formula; space group; case; method; remark; ω_max(Γ) [cm-1]
ZnMgSeTe; R3m; -0.8% (0001) biaxial strain; PBEsol; without LO-TO splitting; 276
SnInS3; P-31m; -; LDA; without LO-TO splitting; 339
Cu2MgGeO4; I-4; -; PBEsol; without LO-TO splitting; 671
monoclinic TiNi; -; -; PBEsol; "doubtful: it relaxed to a cell whose proportions differ from the given one's by over 8%; without LO-TO splitting"; 254